DFT results

Sn3Ge2C [I-4m2, #119] was studied in PBEsol, where its min. optical phonon freq. at Γ (imag. as negative) equals 43.97 cm⁻¹. Within PBEsol, KMgAuSe2 [P2/c, #13] is found to have an average volume per atom of 27 Å^3/atom. ordered Cd0.6Mg0.4S [I-4m2, #119] was studied in HSE03+SOC, where its calculated band gap Eg equals 2.7 eV. Ba4Ca4GaSn3 [P1, #1] was studied in PBEsol, where its average volume per atom equals 36 Å^3/atom. zinc-blende Si0.5Ge0.5 (+2.4% [001]/[110] shear strain) was studied in GFN1-xTB (tight binding), where its min. optical phonon freq. at Γ (imag. as negative) equals 326.2 cm⁻¹. TiNb3C2P2 [P3m1, #156] was studied in PBEsol (remark: without LO-TO splitting), where its highest Γ-point phonon frequency equals 638 cm⁻¹. Within PET-OMAD-S (machine-learned potential), ordered Ta0.5Nb0.5N [Cmc21, #36] (remark: without LO-TO splitting) is found to have a highest Γ-point phonon frequency of 565 cm⁻¹. Within r2SCAN, Ba2Cu3AgO4 [C2/m, #12] (+2% strain along the [010] axis, no transverse cell relaxation) (remark: without LO-TO splitting) is found to have a highest Γ-point phonon frequency of 619 cm⁻¹. Within r²SCAN+SOC, La3Sb2Te [P-3m1, #164] is found to have a calculated band gap Eg of 0.0 eV. Nb2VRh [P4/mmm] was studied in LDA, where its electronic density of states near the Fermi level (within about 0.2 eV) equals 0.910 states/eV per atom and its mean carrier speed at the Fermi energy equals 2.905 10⁵ m/s. Within r2SCAN, Zr2P2O [C2/m] is found to have a min. optical phonon freq. at Γ (imag. as negative) of 98.88 cm⁻¹. Ti2MoAl [P42/mmc, #131] was studied in HSE06 (remark: without LO-TO splitting), where its highest Γ-point phonon frequency equals 334 cm⁻¹. V2MoO8 [Cmm2, #35] ([001] axis strained uniaxially by -1%) was studied in LDA, where its calculated lowest direct band-gap energy E_dir equals 1.232 eV. Within SCAN+rVV10, CaIrSn [P4/nmm, #129] (at 6 GPa) is found to have an average volume per atom of 21 Å^3/atom. AgLaCoAl2 [P4/mmm, #123] was studied in LDA, where its average volume per atom equals 19 Å^3/atom. LaNiCu2 [R-3m, #166] was studied in SCAN, where its average volume per atom equals 18 Å^3/atom.